Simulation summary

When electron attachment to an isolated MoCl3(NH2) molecule with dissociation into neutral MoCl3 and the NH2⁻ anion is calculated with r2SCAN-D4//ωB97X-D3(BJ) (remark: not checked against measurements), the thermodynamic energy threshold E_thr at 0 K is 2.59 eV.